bare TiN(100), C atom (in C4H10O3P; bonded to 2 H, C and P) of reacted BuPO3H2 (split into C4H10O3P (on Ti) and H (on Ti)), coverage 0.56 per nm² by RPBE ΔSCF on r²SCAN+rVV10 geometries (remark: not checked against measurements; other products may be lower; the hole is probably overscreened in this small cell; a charge-transfer final state, so the main line may lie higher) -> core-level C 1s binding-energy shift (relative to C bonded to 2 H, C and P in gaseous BuPO3H2, after adding the adsorbate-free surface's work function) -2.27 eV
4H-SiC in P63mc, Ge on Si's site next to O on C's site, 4H polytype, charge +2, on the C site with 4 Si at 1.88 to 1.90 Å and the Si site with 4 C at 1.89 to 1.90 Å, atom: C with 3 Si at 1.88 to 1.92 Å and 1 Ge at 1.90 Å, 1.9 Å from the defect by PBEsol ΔSCF on r²SCAN geometries (remark: such values missed their lab check) -> C 1s XPS chemical shift vs. the equivalent site in the defect-free crystal 1.09 eV, C 1s core-level binding energy shift relative to the average over C sites in the perfect crystal 1.12 eV
clean Rh(111) surface, C atom (in CH2; bonded to 2 H, and to 3 Rh of the surface) of the adsorbed product of the step Me* → CH2* + H* (earlier: Me is adsorbed alone), coverage 1.01 × 10¹⁴ cm⁻² by PBEsol ΔSCF on r²SCAN+rVV10 geometries (remark: not checked against measurements; the product may have lower forms) -> work-function-corrected C 1s binding energy shift vs. C with 4 bonded H neighbours in CH4 vapour (Φ of the adsorbate-free surface added) -1.72 eV
hydroxylated monoclinic ZrO2(-111), with 4.5 bridging OH per nm², C atom (in C2H7NOZr; bonded to 3 H and N; one of 2 alike) of the adsorbed product of the step (O)2Zr(NMe2)2* + H2O → (O)2Zr(NMe2)(OH)* + HNMe2 (earlier: Zr(NMe2)4 binds at O-H and loses NMe2 as HNMe2, then the grafted group loses NMe2 as HNMe2 to another O-H), coverage 0.75 per nm² by PBEsol ΔSCF on r²SCAN+rVV10 geometries (remark: not checked against measurements; the product may have lower forms) -> ΔE_B(C 1s) referenced to the mean of 8 C atoms bonded to 3 H and N in gas-phase TDMAZ -1.18 eV
(1-102) face of alpha-phase Al2O3, hydroxylated to 4.1 terminally bound and 4.1 bridge-bonded OH per nm², C atom (bonded to 2 H, O and C) of intact adsorbed EtOH, coverage 0.82 × 10¹⁴ cm⁻² by HSE06 ΔSCF on r²SCAN+rVV10 geometries (remark: not checked against measurements) -> C 1s BE shift vs. the C bonded to C, O and 2 H in ethanol vapour -0.52 eV
clean Ta(110) surface, C atom (bonded to O and 2 C, and to Ta of the surface) of intact adsorbed acetylacetone (enol), coverage 0.81 × 10¹⁴ cm⁻² by r²SCAN ΔSCF on r²SCAN+rVV10 geometries (remark: not checked against measurements) -> core-level C 1s binding-energy shift (relative to C bonded to O and 2 C in gaseous Hacac, 1.31, 1.38 and 1.49 Å from its heavy neighbours, after adding the adsorbate-free surface's work function) -2.46 eV, initial-state part of the C 1s shift (relative to C bonded to O and 2 C in gaseous Hacac, 1.31, 1.38 and 1.49 Å from its heavy neighbours, after adding the adsorbate-free surface's work function) 0.62 eV, final-state (screening) part of the C 1s shift (relative to C bonded to O and 2 C in gaseous Hacac, 1.31, 1.38 and 1.49 Å from its heavy neighbours, after adding the adsorbate-free surface's work function) -3.08 eV
HfO2(001) (monoclinic, fluorinated, bridging F: 7.6 nm⁻²), C atom (bonded to 2 H and 2 C; one of 2 alike) of intact adsorbed Ru(EtCp)2, coverage 0.95 × 10¹⁴ cm⁻² by r²SCAN ΔSCF on r²SCAN+rVV10 geometries (remark: not checked against measurements; one of several forms of this termination; the surface is metastable, as it has a lower form) -> core-level C 1s binding-energy shift (relative to C bonded to 2 H and 2 C in gaseous Ru(EtCp)2) -0.12 eV, initial-state part of the C 1s shift (relative to C bonded to 2 H and 2 C in gaseous Ru(EtCp)2) 0.67 eV, final-state (screening) part of the C 1s shift (relative to C bonded to 2 H and 2 C in gaseous Ru(EtCp)2) -0.79 eV
Si0.5Ge0.5(100)(2×1) surface with one chlorine atom bonded to each end of every dimer, C atom (bonded to 2 C and N) of intact adsorbed aniline, coverage 0.82 × 10¹⁴ cm⁻² by r²SCAN ΔSCF on r²SCAN+rVV10 geometries (remark: not checked against measurements; one random arrangement of the alloy) -> ΔE_B(C 1s) relative to C bound to N and 2 C in aniline(g) 0.13 eV, initial-state part of the C 1s shift (relative to C bonded to N and 2 C in gaseous aniline) 1.71 eV, final-state (screening) part of the C 1s shift (relative to C bonded to N and 2 C in gaseous aniline) -1.58 eV